{"formula": "the 180° domain wall on (11-20) in wurtzite Al0.750Mg0.125Ti0.125N", "case": "the armchair inversion boundary, one random arrangement of 240 sites", "xc": "r²SCAN on r²SCAN+rVV10 geometries", "remark": "not checked against measurements", "domain-wall energy [mJ/m²]": 249, "average barrier to domain-wall displacement by one step with the wall constrained to stay planar [mJ/m²]": 217}
{"formula": "w-MgSe with a 180° domain wall on (112̄0)", "case": "armchair-type inversion domain boundary, (0001) biaxial strain -3%", "xc": "DFT-PBEsol", "remark": "not checked against measurements", "domain-wall energy [mJ/m²]": 110.9, "Peierls energy barrier for one-step translation of the whole domain wall [mJ/m²]": 119.4, "polarisation change across the domain wall [μC/cm²]": 111.3}